We ran HSE06 ΔSCF on r²SCAN geometries on an O atom (neighbours Zn at 1.90 Å (which has 4 O), Zn at 1.98 Å (4 O), Zn at 2.00 Å (4 O), In at 2.13 Å (5 O)) in amorphous In-Zn oxide (In:Zn = 1:1) (defect-free, quenched sample 7) (remark: not checked against measurements; a learned potential made the glass) and found that its core-level O 1s binding-energy shift (relative to its element's mean in the defect-free film) is 0.03 eV.
We ran PBEsol ΔSCF on r²SCAN geometries on an Al–Ge defect pair (Al_Zr–Ge_Zr) in baddeleyite (ZrO₂) (charge -3, atom: O with 1 Al at 1.90 Å, 1 Ge at 2.01 Å and 1 Zr at 2.09 Å, 1.9 Å from the defect) (remark: such values missed their lab check) and found that its core-level O 1s binding-energy shift (relative to the same site in the perfect crystal) is -0.75 eV and its core-level O 1s binding-energy shift (relative to the mean over O's sites in the perfect crystal) is -0.97 eV.
When an O atom (neighbours Ga at 1.82 Å (which has 4 O), In at 2.04 Å (5 O), In at 2.19 Å (6 O)) in In-Ga-O in the amorphous phase (In:Ga at. ratio 2:1) (no defects, quench #4) is calculated with LAK ΔSCF on r²SCAN geometries (remark: not checked against measurements; a learned potential made the glass), the core-level O 1s binding-energy shift (relative to its element's mean in the defect-free film) is -0.37 eV.
When a surface O atom (bonded to 2 Al, and to Ga of the adsorbate; accepting an H bond from O; level with the adsorbate-free surface's top heavy atom) beside the adsorbed product of the step O-H* + GaMe3 → O-GaMe2* + CH4 on (0001)-oriented α-Al₂O₃ with its surface hydroxylated to 15.3 bridging OH per nm² (θ = 0.73 nm⁻²) is calculated with PBEsol ΔSCF on r²SCAN+rVV10 geometries (remark: its lab check passed, but had no case like this; the product may have lower forms), the core-level O 1s binding-energy shift (relative to the substrate's own line) is -0.42 eV.
We ran LAK ΔSCF on r²SCAN geometries on an O atom (of a hydroxyl; neighbours In at 2.14 Å (which has 4 O), In at 2.20 Å (5 O), In at 2.58 Å (6 O); H at 1.002 Å; 1.0 Å from the defect) at an O vacancy holding two H (charge +2; as one H on metal and a hydroxyl; the missing O was bonded to 3 In; nearest metals In at 1.9 Å, In at 2.2 Å, In at 2.7 Å, In at 3.1 Å and In at 3.3 Å) in In-Zn-O in the amorphous phase (In:Zn at. ratio 5:1) (remark: a learned potential made the glass; without the cell's charged background, about 0.2 eV higher per unit of positive charge) and found that its core-level O 1s binding-energy shift (relative to its element's mean in the defect-free film) is 1.47 eV.
We ran PBEsol ΔSCF on HSE06 geometries on an O atom (bonded to 2 Al at 1.74 to 1.82 Å and 1 Ga at 1.83 Å; 4.8 Å from the defect's centre; 0.2 Å into the amorphous Al2O3 from the interface) at an O vacancy (charge 0; 0.2 Å into the amorphous InGa3Zn2O8 from the interface) in a stack of Al₂O₃ on InGa₃Zn₂O₈ (both amorphous) (remark: atoms' shifts narrowly missed their lab check; one small model of the interface) and found that its core-level O 1s binding-energy shift (relative to the mean line inside the amorphous Al2O3 without the defect) is -0.04 eV, its initial-state part of the O 1s shift (relative to the mean line inside the amorphous Al2O3 without the defect) is 0.19 eV and its final-state (screening) part of the O 1s shift (relative to the mean line inside the amorphous Al2O3 without the defect) is -0.23 eV.
We ran r²SCAN ΔSCF on r²SCAN+rVV10 geometries on an O atom (bonded to C and Si; accepting an H bond from O) of intact adsorbed (3-aminopropyl)triethoxysilane on hydroxyl-covered monoclinic HfO₂(1̄11) with OH densities of 2.3 nm⁻² (terminal) and 2.3 nm⁻² (bridging) (θ = 0.76 nm⁻²) (remark: not checked against measurements; partly dissociated, with a bond stretched by over 18%; a bond of the surface opens) and found that its core-level O 1s binding-energy shift (relative to O bonded to C and Si in gaseous APTES) is -0.42 eV.
We ran PBEsol ΔSCF on HSE06 geometries on an O atom (bonded to 1 H at 0.97 Å and 1 Sn at 1.96 Å with an angle of 109°; bonded to the added H and Sn; 1.1 Å into the amorphous InGaZnO4 from the interface) at Sn on Ga's site with added H (charge +2; 1.1 Å into the amorphous InGaZnO4 from the interface) in a stack of Al₂O₃ on InGaZnO₄ (both amorphous) (remark: atoms' shifts narrowly missed their lab check; one small model of the interface; includes a wider rearrangement of the stack) and found that its core-level O 1s binding-energy shift (relative to the same atom without the defect) is 1.15 eV, its initial-state part of the O 1s shift (relative to the same atom without the defect) is 0.64 eV and its final-state (screening) part of the O 1s shift (relative to the same atom without the defect) is 0.51 eV.
We ran PBEsol ΔSCF on HSE06 geometries on an O atom (bonded to 1 H at 0.97 Å, 1 Ga at 1.98 Å, 1 Zn at 2.22 Å and 1 In at 2.24 Å; bonded to the added H; 3.1 Å into the amorphous InGaZnO4 from the interface) at Mg on Ga's site with added H (charge 0; 3.3 Å into the amorphous InGaZnO4 from the interface) in a stack of a-SiO₂ on a-InGaZnO₄ (model 2) (remark: atoms' shifts narrowly missed their lab check; one small model of the interface) and found that its core-level O 1s binding-energy shift (relative to the mean line inside the amorphous InGaZnO4 without the defect) is 1.55 eV, its initial-state part of the O 1s shift (relative to the mean line inside the amorphous InGaZnO4 without the defect) is 0.88 eV and its final-state (screening) part of the O 1s shift (relative to the mean line inside the amorphous InGaZnO4 without the defect) is 0.67 eV.
When an O atom (neighbours Ga at 1.82 Å (which has 4 O), In at 2.16 Å (5 O), In at 2.19 Å (6 O); 3.47 Å from the defect) at an O vacancy with one H 2.3 Å away (charge +1; as H on metal; the missing O was bonded to 1 In, 1 Ga and 1 Zn; the metals nearest to the vacant site are In at 2.1 Å, Zn at 2.4 Å, Ga at 3.3 Å, In at 3.5 Å and Zn at 3.7 Å) in low-density amorphous InGaZnO₄ (5.24 g/cm³) is calculated with LAK ΔSCF on r²SCAN geometries (remark: not checked against measurements; a learned potential made the glass; includes a lasting rearrangement of the glass; without the cell's charged background, about 0.2 eV higher per unit of positive charge), the core-level O 1s binding-energy shift (relative to its element's mean in the defect-free film) is -0.35 eV.
When an O atom (neighbours Ga at 1.93 Å (which has 5 O), Ga at 1.95 Å (4 O), Zn at 2.01 Å (4 O), Zn at 2.22 Å (4 O); 2.64 Å from the defect) at an O vacancy (charge 0; the missing O was bonded to 1 Ga and 3 Zn; nearest metals Zn at 1.4 Å, Zn at 1.8 Å, Zn at 2.1 Å, Ga at 2.2 Å and Ga at 3.5 Å) in amorphous Ga-Zn oxide (Ga:Zn = 1:1) is calculated with HSE06 ΔSCF on r²SCAN geometries (remark: not checked against measurements; a learned potential made the glass), the core-level O 1s binding-energy shift (relative to its element's mean in the defect-free film) is -0.01 eV.
We ran r²SCAN ΔSCF on HSE06 geometries on an O atom (bonded to 2 Si at 1.66 to 1.67 Å with an angle of 166°; 3.3 Å from the defect's centre; 2.8 Å into the amorphous SiO2 from the Si0.75Ge0.25/SiO2 interface at the channel's lower face) at a Si dangling bond (backed by two Ge and one Si) with Sb in place of the Si (charge 0; 0.2 Å into the Si0.75Ge0.25 from the Si0.75Ge0.25/SiO2 interface at the channel's lower face) in a stack of HfO2/SiO2 on Si0.75Ge0.25(001) strained to Si (remark: atoms' shifts narrowly missed their lab check; one small model of the interface; the alloy is an ordered stand-in) and found that its core-level O 1s binding-energy shift (relative to the mean line inside the amorphous SiO2 on the channel's upper face without the defect) is 0.35 eV.
We ran PBEsol ΔSCF on HSE06 geometries on an O atom (bonded to 2 Si at 1.61 to 1.66 Å with an angle of 145°; 3.4 Å from the defect's centre; 0.5 Å into the amorphous SiO2 from the interface) at a Si dangling bond (backed by two Si and one Ge) (charge 0; spin moment 1 μB; 1.0 Å into the Si0.75Ge0.25 from the interface) in a stack of nitrided SiO₂ on Si₀.₇₅Ge₀.₂₅(110) coherently strained to Si (remark: atoms' shifts narrowly missed their lab check; one small model of the interface; the mean of any spin-split line) and found that its core-level O 1s binding-energy shift (relative to the mean line inside the amorphous SiO2 without the defect) is -0.75 eV.
When Re substituting for Ti in antiferrodistortive SrTiO₃ (charge +3, atom: O with 1 Re at 1.87 Å, 1 Ti at 2.13 Å and 4 Sr at 2.75 to 2.93 Å, 1.9 Å from the defect) is calculated with r²SCAN ΔSCF (remark: such values missed their lab check; less sure, as charge may have moved towards the hole), the core-level O 1s binding-energy shift (relative to the same site in the perfect crystal) is 0.98 eV, the core-level O 1s binding-energy shift (relative to the mean over O's sites in the perfect crystal) is 0.98 eV and the final-state (screening) part of the O 1s shift (relative to the same site in the perfect crystal) is -0.25 eV.
When an O atom (neighbours In at 2.07 Å (which has 5 O), In at 2.08 Å (6 O), In at 2.14 Å (6 O), Zn at 2.20 Å (5 O)) in In-Zn-O in the amorphous phase (In:Zn at. ratio 2:1) (no defects, quench #8) is calculated with HSE06 ΔSCF on r²SCAN geometries (remark: not checked against measurements; a learned potential made the glass), the core-level O 1s binding-energy shift (relative to its element's mean in the defect-free film) is -0.56 eV.
When an O atom (bonded to 2 Si at 1.61 to 1.65 Å with an angle of 148°; 2.2 Å from the defect's centre; 1.1 Å into the amorphous SiO2 from the Si/SiO2 interface at the channel's upper face) at an O vacancy (charge 0; 0.1 Å into the amorphous SiO2 from the Si/SiO2 interface at the channel's upper face) in a stack of Hf0.5Zr0.5O2/SiO2 on Si(001) is calculated with PBEsol ΔSCF on HSE06 geometries (remark: atoms' shifts narrowly missed their lab check; one small model of the interface), the core-level O 1s binding-energy shift (relative to the same atom without the defect) is -0.08 eV, the initial-state part of the O 1s shift (relative to the same atom without the defect) is 0.12 eV and the final-state (screening) part of the O 1s shift (relative to the same atom without the defect) is -0.20 eV.